Calculated properties

When Ti hopping between interstitial positions in tungsten carbide WC [P-6m2] is calculated with DFT (r2SCAN) (remark: not checked against measurements), the migration barrier within the (001) plane is 1.81 eV, the upper limit on the migration energy for diffusion in all three dimensions is 2.42 eV and the dissolution energy of Ti at the rate-limiting saddle point (reference: bulk titanium) is 11.46 eV.
We ran DFT (r2SCAN) on Sn diffusion via vacancies in RuTi intermetallic [Pm-3m] (on the Ti sublattice, in a pair with one Ti vacancy) (remark: not checked against measurements; an upper bound; activation energies built on it missed their lab check) and found that its migration energy for three-dimensional diffusion is 2.68 eV and its maximum saddle-point energy of the dopant-moving jumps, with the lowest dopant–vacancy pair as zero is 2.64 eV.